Calculated properties

We ran r²SCAN on an O atom (bonded to 2 In and 1 Ga; 3.28 Å from the defect) at an O vacancy (charge +2; the missing O was bonded to 1 In and 2 Ga; nearest metals Ga at 2.1 Å, In at 2.3 Å, Ga at 2.8 Å, In at 3.4 Å and Ga at 3.4 Å) in amorphous In-Ga oxide (In:Ga = 3:1) (remark: not checked against measurements; a learned potential made the glass; includes a lasting rearrangement of the glass; without the cell's charged background, about 0.2 eV higher per unit of positive charge; with the core hole its sign may differ) and found that its O 1s binding energy shift in the initial-state approximation, relative to the O mean in the pristine film is -0.28 eV and its O 1s binding energy shift in the initial-state approximation, relative to the same atom without the defect is 0.02 eV.

When the reaction CH3* + H* → CH4(g) (recombinative desorption) at two top atoms that surface each other across a trough (Si-CH3 and Ge-H) on otherwise H-covered Si(110) (1.25 nm² cell) is calculated with r²SCAN+rVV10, the outward dipole change Δμ per cell (TS − initial surface) is 0.08 e Å, the Hirshfeld charge on the reacting Si atom in the transition state is 0.12 e, the Hirshfeld charge on the reacting Ge atom in the transition state is -0.03 e, the Hirshfeld charge on the reacting H atom in the transition state is 0.02 e, the Hirshfeld charge on the reacting C atom in the transition state is -0.14 e and the Δμ$_⊥$ per cell after the step vs. the surface before it (positive outward, any gas product removed) is -0.11 e Å.

We ran r²SCAN on r²SCAN+rVV10 geometries on intact adsorbed In(NMe2)3 on bare amorphous InGaZnO4 (coverage 0.86 per nm²) (remark: one small patch, and a learned potential made the glass) and found that its adsorbate-induced vacuum level shift relative to the adsorbate-free surface is -1.62 eV.

We ran r²SCAN+rVV10 on a tetragonal P4mm PbTiO$_3$(001) slab between two Ni-terminated NiAl(001) contacts held at the same potential (monodomain ferroelectric of 17 cation planes with PbO terminations, CsCl-type NiAl epitaxially strained to it, atomically sharp interfaces) (remark: not checked against measurements) and found that its electric field across the film thickness (negative when opposing the polarisation) is -2.0 MV/cm.

When the band of the Si-O stretch of OH bonded to Si (mixed with the motion of the slab's own bonds; bend of OH bonded to Si; one mode per cell) at the reacting site after the step O-H* + Si2Cl6 → O-Si(SiCl3)Cl2* + HCl (SiCl3 = trichlorosilyl) on amorphous SiO$_2$ with 4.1 OH/nm² (slab model with a cell area of 1.5 nm²) is calculated with r²SCAN+rVV10 (remark: such values missed their lab check in r2SCAN+rVV10; one small patch, and a learned potential made the glass; the product may have lower forms; less sure, as it couples to atoms that were held), the harmonic normal-mode frequency is 949 cm⁻¹ and the harmonic wavenumber after deuteration (H → D) is 924 cm⁻¹.

We ran optB88-vdW//rev-vdW-DF2 on HCl adsorbed on Si-terminated tetragonal MoSi2(112) precovered with 8.1 Cl per nm² (1.24 nm² cell) (remark: the same calculation in rev-vdW-DF2 missed its lab check on clean surfaces; the surface itself rearranges; the layer rearranges into a lower form than its reference; may include a further rebuilding of the surface) and found that its adsorption energy ΔE$_{ads}$ (exothermic negative) is -0.25 eV and its change in adsorption energy relative to the clean surface (positive = weaker binding) is 0.06 eV.

We ran PBE0-D3(BJ)//ωB97X-D3(BJ) on the gas-phase ion-pair formation e⁻ + GaO2 → GaO⁺ + O⁻ + e⁻ (remark: not checked against measurements) and found that its thermochemical reaction threshold ΔE(0 K) is 11.44 eV.

When AlMe3 adsorbed on hydroxylated bixbyite In2O3(111), with 3.4 bridging OH per nm² (molecularly adsorbed at 0.56 per nm²) is calculated with ωB97M-V//r²SCAN+rVV10 (remark: not checked against measurements; at best metastable, as a reacted form is lower in r2SCAN+rVV10), the adsorption energy relative to ½ Al2Me6 is -1.71 eV.

When the half-OH, half-H terminated Si(100)-(2×1) surface (one of each per dimer, every OH on the same side of the row) with F in place of 0.8 OH per nm² (in-plane supercell area: 1.18 nm2) is calculated with r²SCAN+rVV10 (remark: this method missed its lab check on level shifts), the vacuum-referenced VBM of the slab's upper half is -5.13 eV and the LUMO energy of the top half of the slab with respect to the vacuum level is -3.79 eV.

We ran ωB97X-D3(BJ) on gaseous AlCl(OH2) (name: aquachloroaluminium) and found that its zero-point vibrational energy is 0.687 eV, its minimum harmonic frequency ω$_{min}$ is 149 cm⁻¹ and its ω$_{max}$ (harmonic) is 3915 cm⁻¹.

We ran PBE0-D3(BJ)//ωB97X-D3(BJ) on the gas-phase dissociative ionization e⁻ + SiF4(thf) → SiF3(thf) + F⁺ + 2 e⁻ (thf: tetrahydrofuran) (remark: not checked against measurements) and found that its thermochemical reaction threshold ΔE(0 K) is 24.01 eV.

We ran r²SCAN+rVV10 on t-phase HfO$_2$ (P42/nmc) with 3.12% Cd (cation-site basis) and 1.56% compensating O vacancies (O-site basis) (zero stress, one Hf$_{31}$CdO$_{63}$ special quasirandom structure (SQS)) (remark: this method missed its lab check; the cell is held, and may deform if free; linear only in small fields; functionals disagree widely) and found that its ε$_r$^S (static, mean) is 250.3, its ε$_{min}$^S (static, smallest principal value) is 19.3, its intermediate principal value of the clamped static dielectric tensor is 72.8 and its ε$_{max}$^S (static, largest principal value) is 658.9.

We ran HSE06 ΔSCF on r²SCAN+rVV10 geometries on a surface Al atom (bonded to 3 O, and to C of the adsorbate; 0.4 Å above the adsorbate-free surface's top heavy atom) beside intact adsorbed hexafluorobutadiene on pristine (0001) facet of α-phase Al$_2$O$_3$ (adsorbed at a surface density of 0.73 × 10¹⁴ per cm²) (remark: its lab check passed, but had no case like this; its calibration, in a metal, may not carry over) and found that its Al 2p3/2 binding energy (referenced to the vacuum level of the adsorbate-free surface, calibrated to one measured line) is 77.57 eV.

We ran rev-vdW-DF2 on the Cl-transfer step from adsorbed MoCl$_4$ to the Mo(111) surface, MoCl$_4$* → MoCl$_3$* + Cl* (remark: this method missed its lab check; it probably has a faster way to split; the saddle is mainly another motion than the bond's breaking; further bonds break past the saddle) and found that its forward activation barrier from the adsorbed reactant is 0.07 eV and its energy of the activated complex relative to the reactant in the gas phase is -5.59 eV.

We ran DFT-LDA on tetragonal (P42/nmc) ZrO2 (clamped to the polar phase's (111) plane at -3% biaxial strain, in its own lowest orientation) (remark: the same calculation in r2SCAN+rVV10 missed its lab check) and found that its ε$_r$^S (static, mean) is 29.7, its static relative permittivity perpendicular to the film plane, strain held fixed, 4-fold axis inclined about 55° to the normal is 32.6, its ε$_{min}$^S (static, smallest principal value) is 18.7, its intermediate principal value of the clamped static dielectric tensor is 33.4 and its ε$_{max}$^S (static, largest principal value) is 37.1.

We ran B3LYP-D4/C-PCM with no outer waters on [Sn(NO$_3$)(OH)$_3$(H$_2$O)$_2$]⁰(aq) (octahedral, singlet, ligand bound by 1 O; ligand, in any protonation state: nitrate) and found that its bond distance R(Sn–O) to the ligand is 2.203 angstrom, its minimum tin–oxygen bond length to an OH ligand is 1.997 angstrom, its greatest tin–oxygen distance to coordinated OH⁻ is 2.011 angstrom, its min. Sn–water bond length is 2.233 angstrom and its maximum Sn–O(water) bond length is 2.260 angstrom.

We ran transition-state theory on optB88-vdW//r²SCAN+rVV10 (no better than guessing on published processes) on the initial uptake of MoCl5 after the inhibitor bis(dimethylamino)dimethylsilane (100 Pa; a full layer wherever it stays) on bare Mo(110) versus amorphous SiO2 with 4.1 OH per nm² (precursor at 10 Pa) (remark: r2SCAN+rVV10 missed its lab check on sticking probabilities; first steps on ideal surfaces, not a film's selectivity; one patch of a glass that a learned potential made; the slab has a lower form; this approach missed its lab check on selectivity; uptake on Mo(110) is rough) and found that its log10 of the relative uptake rate on Mo(110) versus SiO$_2$ at 250 °C is 6.6.

We ran HSE06 ΔSCF on r²SCAN geometries on an O atom (neighbours Ga at 1.86 Å (which has 4 O), In at 2.04 Å (5 O), In at 2.13 Å (6 O); 3.12 Å from the defect) at an O vacancy holding one H (charge -1; as H on metal; the missing O was bonded to 2 In and 1 Ga; nearest metals In at 1.8 Å, In at 2.2 Å, Ga at 2.9 Å, Ga at 3.2 Å and Ga at 3.2 Å) in amorphous oxide of In and Ga in the atomic ratio 2:1 (remark: not checked against measurements; a learned potential made the glass; it may ionize in a larger cell; metals trap two of the electrons, and in HSE06 such forms are almost never as stable as charge +1; without the cell's charged background, about 0.2 eV higher per unit of positive charge) and found that its ΔBE(O 1s) relative to the O mean in the defect-free film is 0.04 eV.

When the elementary step Ir(C2H5)Cl2* + * → IrCl2* + C2H5* on Ir(111) is calculated with r²SCAN+rVV10//rev-vdW-DF2 (remark: the same calculation in rev-vdW-DF2 missed its lab check; only an estimate, as no saddle converged), the forward activation barrier from the adsorbed reactant is 0.47 eV.

When the gas-phase dissociative electron attachment e⁻ + RhCl2Br → RhClBr⁻ + Cl is calculated with CCSD(T)//ωB97X-D3(BJ) (remark: not checked against measurements; a ground state's spin is unsure), the thermochemical reaction threshold ΔE(0 K) is -1.29 eV.

We ran rev-vdW-DF2 with spin-orbit coupling on a 3R-like WSi$_2$N$_4$ homobilayer with the stacking sequence AbBcBbA BcCaCcB (registry given bottom first, anions in caps, symmetric dual-gate FET doping, electronic T = 300 K, frozen ions) (remark: not checked against measurements) and found that its fraction of carriers in layer 1 from the bottom at an electron density of 0.3×10¹³ cm⁻² is 0.05, its fraction of carriers in layer 2 from the bottom at an electron density of 0.3×10¹³ cm⁻² is 0.95, its fraction of carriers in layer 1 from the bottom at an electron density of 1×10¹³ cm⁻² is 0.26, its fraction of carriers in layer 2 from the bottom at an electron density of 1×10¹³ cm⁻² is 0.74, its fraction of carriers in layer 1 from the bottom at an electron density of 3×10¹³ cm⁻² is 0.40 and its fraction of carriers in layer 2 from the bottom at an electron density of 3×10¹³ cm⁻² is 0.60.

We ran HSE on the complex formed by a magnesium-for-silicon substitution and a missing nitrogen atom in β-silicon nitride in P6$_3$/m (charge -2, spin 1/2, on the N site with 3 Si at a mean 1.73 Å, about Cs symmetry, nucleus: N with 3 Si at 1.72 to 1.78 Å, 1.78 Å from the atom with the most spin, mean of 2 alike) and found that its p contribution to the site's PAW-sphere spin magnetisation is 0.024 electrons.

When the reaction Ru(chd)* → Ru(cyclo[CH2CHCHCHCHCH])* + H* on Ru(10-15) (chd: 1,3-cyclohexadiene) is calculated with harmonic transition-state theory on RPBE//rev-vdW-DF2, the log10 of the forward rate coefficient in s⁻¹ at 200 °C is 10.4, the log10 of the forward rate coefficient in s⁻¹ at 300 °C is 10.8, the log10 of the forward rate coefficient in s⁻¹ at 400 °C is 11.1 and the log10 of the reverse rate constant in s⁻¹ at 300 °C, per site at unit coverages is 6.3.

We ran transition-state theory on ωB97M-V//PBE0-D3(BJ) on the gas-phase reaction In(NiPr2)3 → InH(NiPr2)2 + iPrN=CMe2 (remark: not checked against measurements) and found that its log10 k$_{uni}$ (s⁻¹) in the high-pressure limit at 200 °C is -2.1, its log10 k$_{uni}$ (s⁻¹) in the high-pressure limit at 300 °C is 0.5 and its log10 k$_{uni}$ (s⁻¹) in the high-pressure limit at 400 °C is 2.4.